First-principles data

The (321) facet of La₁₅AgO₂₄ in I4/m was studied in r²SCAN (remark: may be polar), where its surface energy γ equals 1.03 J m-2. Within r²SCAN, the (112) surface of La2SnO in I-42d is found to have a surface energy γ of 0.63 J m-2. Within r²SCAN, the (11-20) surface of CaLaAlGeO6 in R3 is found to have a surface energy γ of 1.49 J m-2. Within r2SCAN+rVV10, the (104) facet of LaDyO₂Cl₂ in P4/nmm is found to have a surface energy γ of 0.87 J m-2. Within r²SCAN, the (001) facet of Ba₄WO₇ in C2/c is found to have a surface energy γ of 0.75 J m-2. The (111) surface of Nb10ZnAl4 in P2/m was studied in r²SCAN, where its surface energy γ equals 2.40 J m-2. The (111) facet of cadmium selenochromite spinel was studied in r²SCAN, where its surface energy γ equals 0.80 J m-2. Within r²SCAN, the (010) facet of LiCu₃ZnSi₂S₇ in Cc is found to have a surface energy γ of 0.43 J m-2. The (112̄0) facet of InGa₃S₅ in R32 was studied in r2SCAN+rVV10, where its surface energy γ equals 0.27 J m-2. The (301) facet of Zr₂N in P4₂/mnm was studied in r²SCAN, where its surface energy γ equals 2.21 J m-2. The (112̄0) facet of ErMgNi in P6̄2m (alternative slab cut, spin polarization off) was studied in r²SCAN, where its surface energy γ equals 1.19 J m-2. Within r2SCAN+rVV10, the (011) facet of ZnGaSnAs₃ in Imm2 (remark: may be polar) is found to have a surface energy γ of 0.87 J m-2. Within r²SCAN, the (211) surface of Ir4Zn3Ga in Im-3m is found to have a surface energy γ of 2.27 J m-2. The (101̄7) facet of RbLa₄InSb₂Te₂ in R3̄m was studied in r2SCAN+rVV10, where its surface energy γ equals 0.58 J m-2. The (116) facet of Li₂ZnSe₂ in P4̄m2 was studied in r2SCAN+rVV10, where its surface energy γ equals 0.53 J m-2. The (010) facet of ZnAl₂GeAs₄ in Cmc2₁ was studied in r²SCAN, where its surface energy γ equals 0.62 J m-2. The (11̄0) facet of Zr₆VBr₁₁ in P1̄ was studied in r2SCAN+rVV10, where its surface energy γ equals 0.21 J m-2. Within r²SCAN, the (001) surface of FeCo2Pd3 in P4/mmm is found to have a surface energy γ of 1.71 J m-2. Within r²SCAN, the (101) facet of La₃Mg₄Cd₄Hf₂Ta₃O₂₄ in P1 is found to have a surface energy γ of 1.30 J m-2. The (110) facet of Ga₁₅PbSnSb₁₅ in Cm was studied in r²SCAN, where its surface energy γ equals 0.56 J m-2. The (102) facet of Al₄GeSb₂Te in I4̄2m was studied in r2SCAN+rVV10, where its surface energy γ equals 0.79 J m-2. Within r2SCAN+rVV10, the (001) facet of GdIn₂₃As₈Se₂₄ in Cm (remark: perhaps lowered by a distortion) is found to have a surface energy γ of 0.49 J m-2. The (110) facet of ordered ZnSn₀.₅Ge₀.₅As₂ in I4̄ was studied in r²SCAN, where its surface energy γ equals 0.68 J m-2. Within r²SCAN, the (202̄5) facet of ScV₂C₂ in R3̄m is found to have a surface energy γ of 2.17 J m-2. Within GGA-PBEsol, the (0001) facet of Ni₂In₂Al in P3̄m1 (non-spin-polarized) is found to have a surface energy γ of 1.18 J m-2. Within r2SCAN+rVV10, the (310) facet of Ac₃SnC in Pm3̄m is found to have a surface energy γ of 0.89 J m-2. Within r²SCAN, the (110) facet of Ba₅Pt₂Ga₂O₅ in P4/nmm is found to have a surface energy γ of 0.55 J m-2. The (11-23) surface of FeV3N4 in P63/mmc was studied in r²SCAN, where its surface energy γ equals 2.90 J m-2. The (210) facet of Ca₃SiO in Pm3̄m was studied in r²SCAN, where its surface energy γ equals 1.13 J m-2. The (111) surface of Sc3Zn3N in Fd-3m was studied in r²SCAN, where its surface energy γ equals 1.52 J m-2. Within r2SCAN+rVV10, the (100) facet of zinc-blende indium monophosphide in F4̄3m is found to have a surface energy γ of 1.09 J m-2. In the lab, InP (F-43m) shows a surface energy of 0.86 J/m² (single crystal, (110) face, indentation bend fracture). Within r²SCAN, the (112) facet of SrCaSiO₄ (strontium calcium orthosilicate) in Pnma is found to have a surface energy γ of 1.04 J m-2.